Computed values

Formula, Symmetry, Functional, Intraband plasma frequency [eV], rms Fermi velocity ⟨v_F²⟩^(1/2) [×10⁵ m/s], λ × ρ_0 [×10⁻¹⁶ Ω m²], Lowest free-carrier plasma energy [eV], Maximum Drude plasma frequency [eV], ρλ product along the best axis [×10⁻¹⁶ Ω m²]
Au₂Ba₃, "P3̄m1, no. 164", r2SCAN, 3.22, 4.89, 24.0, 3.10, 3.45, 21.8